Computed values

compound & space group & case & theory & density of states within about 0.4 eV of the Fermi energy [states/eV per atom] \\
\hline
SnGe7 & #146 & neutral Ge monovacancy (V_Ge) (site 2 of 3), periodic cell with 32 atoms & HSE06 & 0.200 \\